With r²SCAN+U, we obtain for trigonal InCrTeO6 [P-31c] a calculated E_g of 1.77 eV.
With r²SCAN, we obtain for the (110) surface of GaZr4Sn3Te2Se2 [P-42m] (slab: large) an E_ads(F) from r2SCAN of -2.50 eV.
Calculations on trigonal HgAl2S3 [P-3m1] with r²SCAN yield a calculated E_g of 0.00 eV.
Calculations on monoclinic La3BiO2S4 [P21/m] (temperature: 300, carriers: electrons, doping: 19) with strained cells' stresses (r²SCAN+rVV10) yield a longitudinal modulus M passed to AMSET of 76 GPa.